| formula | symmetry | system | theory | result |
|---|---|---|---|---|
| orthorhombic MgCd$_{2}$SSe$_{2}$ | Cmc2$_{1}$ | (1 0 0) facet, t$_{film}$ = 18.9 Å | HSE | electron affinity 4.1 eV |
| tetragonal Pt$_{2}$Au | I4/mmm | - | optB88-vdW | average DOS within approximately ±0.2 eV of the Fermi level 1.282 states/eV per atom; Fermi velocity averaged over the Fermi surface 3.542 10⁵ m/s |